Computed values

* ScInB2O6 in R-3, +2.4% uniaxial strain along [1-100], other dimensions held: PBE theoretical smallest valence-to-conduction band gap at the same k-point 4.136 eV